Computed values

1. a Ga dangling bond (backed by three N) near the interface of Al2SiO5 on GaN(0001), 0.9 Å into the GaN from interface 1, the Ga face, (0001), of GaN against Al2SiO5, total charge 0, reaction: among the atoms of Ga• + H2, a step that breaks H-H and forms Ga-H: LC-ωPBE (remark: one path at one site in one model; the end was held apart, and is no minimum; not checked against measurements) E_FS relative to neutral DB + H2(g) 1.44 eV